Calculated properties

| Formula | Symmetry | Theory | Result | experimental value |
|---|---|---|---|---|
| Ba2CrO5 | C2/m | DFT (r2SCAN) | theoretical density 4.65 g/cm3; energy relative to competing phases 8 meV atom⁻¹; cohesive energy 5.32 eV atom⁻¹ | - |
| BeMgSi2P4 | I-42m | r²SCAN+rVV10 | theoretical density 2.40 g/cm3; energy relative to competing phases 81 meV atom⁻¹; cohesive energy 4.09 eV atom⁻¹ | - |
| CuEr3GeS7 | P6_3 | r²SCAN+rVV10 | theoretical density 6.06 g/cm3; energy relative to competing phases -20 meV atom⁻¹ | density = 6.0248 g/cm³ (hexagonal, calculated from X-ray cell) |
| NbFeTe2 | P2_1/c | r²SCAN+rVV10 | theoretical density 7.05 g/cm3; energy relative to competing phases 50 meV atom⁻¹; cohesive energy 4.54 eV atom⁻¹; DOS at the Fermi level 0.27 per eV per atom | - |
| AlNi4Ce2Si3 | P-4m2 | DFT (r2SCAN) | theoretical density 6.72 g/cm3; energy relative to competing phases -8 meV atom⁻¹; cohesive energy 5.19 eV atom⁻¹; DOS at the Fermi level 0.75 per eV per atom | - |
| Sb8Se9S3 | P-1 | r²SCAN+rVV10 | theoretical density 5.44 g/cm3; energy relative to competing phases 3 meV atom⁻¹; cohesive energy 3.09 eV atom⁻¹ | - |
| Ag2GeS3 | Cmc21 | DFT (r2SCAN) | theoretical density 4.76 g/cm3; energy relative to competing phases 5 meV atom⁻¹; cohesive energy 3.38 eV atom⁻¹ | density = 4.82 g/cm³ (orthorhombic, experimental) |
| 2H-WS2 | P6_3/mmc | DFT (r2SCAN) | theoretical density 7.19 g/cm3; energy relative to competing phases -907 meV atom⁻¹; cohesive energy 5.53 eV atom⁻¹ | density = 7.4 g/cm³, cohesive energy = 5.71 eV per atom (heats of formation) |